Computed values

LaPdSn (space group Imm2) by a learned potential, quasi-harmonic to first order, on a structure that the potential relaxed and DFT didn't => linear thermal expansion coefficient α_c at 300 K calculated with a machine learning interatomic potential 9.0 ppm/°C
LuCrC2 (space group Pnma) by a learned potential, quasi-harmonic to first order, on a structure that the potential relaxed and DFT didn't => linear thermal expansion coefficient α_c at 300 K calculated with a machine learning interatomic potential 5.2 ppm/°C